Calculated properties

crystal; symmetry; system; theory; result
Pb3HgS4; P-43m, No. 215; -; PET-OMAD-S (machine-learned potential); lowest q = 0 optical phonon frequency ν_opt (minus sign if imaginary) -37.22 1/cm
C2N4O4S3; C2/c, No. 15; at 4.5 gigapascals; rVV10; lowest q = 0 optical phonon frequency ν_opt (minus sign if imaginary) 61.52 1/cm
CaPbHgO2Cl2; Cm, No. 8; -; PBEsol; "lowest q = 0 optical phonon frequency ν_opt (minus sign if imaginary) 64.73 1/cm; average high-frequency dielectric constant 4.665; orientationally averaged refractive index in the long-wavelength limit 2.160"
La2MnCo3P4; P-4m2, No. 115; -; r2SCAN; lowest q = 0 optical phonon frequency ν_opt (minus sign if imaginary) 104.2 1/cm
CsTlAg2Br4; I222, No. 23; -; r2SCAN; lowest q = 0 optical phonon frequency ν_opt (minus sign if imaginary) 23.47 1/cm
MgZn4O5; Immm, No. 71; -; rigid-ion Morse (force field); lowest q = 0 optical phonon frequency ν_opt (minus sign if imaginary) 135.6 1/cm
PtAgRu6; P4/mmm; -; SevenNet-0 (machine-learned potential); lowest q = 0 optical phonon frequency ν_opt (minus sign if imaginary) -173.2 1/cm
Au2PdIn; I4/mmm, No. 139; -; SevenNet-l3i5 (machine-learned potential); lowest q = 0 optical phonon frequency ν_opt (minus sign if imaginary) 44.03 1/cm
Mn2N; P-31m, No. 162; -; MACE-MPA-0 (machine-learned potential); lowest q = 0 optical phonon frequency ν_opt (minus sign if imaginary) 100.5 1/cm
L10 FeNi; -; at 4 gigapascals; r2SCAN; lowest q = 0 optical phonon frequency ν_opt (minus sign if imaginary) 216.7 1/cm
Ga4Al3Sb2As5; Imm2, No. 44; -; PET-OMAD-S (machine-learned potential); lowest q = 0 optical phonon frequency ν_opt (minus sign if imaginary) 42.04 1/cm
BaLaP2O8; P-3m1, No. 164; -; MACE-MPA-0 (machine-learned potential); lowest q = 0 optical phonon frequency ν_opt (minus sign if imaginary) -61.79 1/cm
Y3RuTl3Ge2; P-62m, No. 189; -; PET-MAD-S 1.6 (machine-learned potential); lowest q = 0 optical phonon frequency ν_opt (minus sign if imaginary) 71.64 1/cm
Sc5PSe4; I4/m; -; SevenNet-l3i5 (machine-learned potential); lowest q = 0 optical phonon frequency ν_opt (minus sign if imaginary) 73.84 1/cm
FeCoPdNi; P2/m, No. 10; -; SevenNet-l3i5 (machine-learned potential); lowest q = 0 optical phonon frequency ν_opt (minus sign if imaginary) -64.89 1/cm
PdCuBiSeS; Cmc21, No. 36; -; SevenNet-0 (machine-learned potential); lowest q = 0 optical phonon frequency ν_opt (minus sign if imaginary) 28.03 1/cm